Calculated properties

We ran r²SCAN on Y$_3$Al$_{11}$ in Immm, no. 71 and found that its number of 4d electrons per yttrium atom in filled states is 2.3, its Y 4d-band center vs. E$_F$ (occupied states) is -2.47 eV, its number of 3p electrons per aluminum atom in filled states is 2.2 and its Al 3p-band center vs. E$_F$ (occupied states) is -3.77 eV.
We ran r2SCAN+rVV10 on NiCo3Se8 in C2/m and found that its number of 3d electrons per nickel atom in filled states is 8.6, its Ni 3d-band center vs. E$_F$ (occupied states) is -2.64 eV, its number of 3d electrons per cobalt atom in filled states is 7.7, its Co 3d-band center vs. E$_F$ (occupied states) is -1.71 eV, its number of 4p electrons per selenium atom in filled states is 4.3 and its Se 4p-band center vs. E$_F$ (occupied states) is -3.48 eV.
We ran r²SCAN on barium diselenite (BaSe$_2$O$_5$) in P2$_1$/c, no. 14 and found that its number of 5p electrons per barium atom in filled states is 6.0, its centroid of the occupied Ba 5p PDOS (E$_{VBM}$ = 0) is -10.39 eV, its number of 4p electrons per selenium atom in filled states is 2.1, its centroid of the occupied Se 4p PDOS (E$_{VBM}$ = 0) is -4.68 eV, its number of 2p electrons per oxygen atom in filled states is 4.9 and its centroid of the occupied O 2p PDOS (E$_{VBM}$ = 0) is -2.49 eV.
We ran r2SCAN+U on CsVO(PO$_4$) in P2$_1$2$_1$2$_1$, no. 19 and found that its number of 2p electrons per oxygen atom in filled states is 4.9 and its centroid of the occupied O 2p PDOS (E$_{VBM}$ = 0) is -3.96 eV.
When CrVO4-type aluminum phosphate is calculated with r²SCAN, the number of 3p electrons per aluminum atom in filled states is 0.7, the centroid of the occupied Al 3p PDOS (E$_{VBM}$ = 0) is -5.40 eV, the number of 3p electrons per phosphorus atom in filled states is 1.1, the centroid of the occupied P 3p PDOS (E$_{VBM}$ = 0) is -5.70 eV, the number of 2p electrons per oxygen atom in filled states is 5.1 and the centroid of the occupied O 2p PDOS (E$_{VBM}$ = 0) is -3.31 eV.
When Ca3AgAu in Pm is calculated with r²SCAN, the number of 4d electrons per silver atom in filled states is 9.9, the Ag 4d-band center vs. E$_F$ (occupied states) is -5.09 eV, the number of 5d electrons per gold atom in filled states is 9.9 and the Au 5d-band center vs. E$_F$ (occupied states) is -4.90 eV.
When ZnGeAsP in I2$_1$2$_1$2$_1$, no. 24 is calculated with r²SCAN, the number of 3d electrons per zinc atom in filled states is 10, the centroid of the occupied Zn 3d PDOS (E$_{VBM}$ = 0) is -7.03 eV, the number of 4s electrons per germanium atom in filled states is 1.3, the centroid of the occupied Ge 4s PDOS (E$_{VBM}$ = 0) is -9.82 eV, the number of 4p electrons per germanium atom in filled states is 2.4 and the number of 4s electrons per arsenic atom in filled states is 1.7.
When La2Pd2O7 in Fd-3m is calculated with r²SCAN, the number of 2p electrons per oxygen atom in filled states is 4.8 and the centroid of the occupied O 2p PDOS (E$_{VBM}$ = 0) is -2.58 eV.
When K$_2$TlPaTe$_4$ in P2/m, no. 10 is calculated with r2SCAN+rVV10, the number of 3p electrons per potassium atom in filled states is 6.0, the centroid of the occupied K 3p PDOS (E$_{VBM}$ = 0) is -14.19 eV, the number of 6s electrons per thallium atom in filled states is 1.9, the centroid of the occupied Tl 6s PDOS (E$_{VBM}$ = 0) is -4.40 eV, the number of 6p electrons per thallium atom in filled states is 1.2 and the number of 6d electrons per protactinium atom in filled states is 2.8.
We ran r²SCAN on CaAu4InGa2 in R-3m and found that its number of 4s electrons per gallium atom in filled states is 1.5, its Ga 4s-band center vs. E$_F$ (occupied states) is -6.38 eV, its number of 4p electrons per gallium atom in filled states is 2.4 and its Ga 4p-band center vs. E$_F$ (occupied states) is -3.67 eV.
We ran r²SCAN on NiIr$_5$Ga$_4$ in P4/mmm, no. 123 and found that its number of 4p electrons per gallium atom in filled states is 2.2 and its Ga 4p-band center vs. E$_F$ (occupied states) is -5.49 eV.
We ran r²SCAN on ScFeCo$_2$C in P4/mmm, no. 123 and found that its number of 2p electrons per carbon atom in filled states is 3.6 and its C 2p-band center vs. E$_F$ (occupied states) is -5.40 eV.